Simulation summary

Q: What does rev-vdW-DF2 give for Ta on Mo's site in free-standing monolayer MoS2 (2H) under 2% biaxial tension?
A: The lowest-energy charge state for a mid-gap Fermi level is -1 e.

Q: What does rev-vdW-DF2 give for H on Se's site in free-standing monolayer 2H-WSe2?
A: The lowest-energy charge state for a mid-gap Fermi level is 0.00 e.

Q: What does rev-vdW-DF2 give for an adatom of Ru on free-standing monolayer 2H-WS2?
A: The lowest-energy charge state for a mid-gap Fermi level is 0.00 e.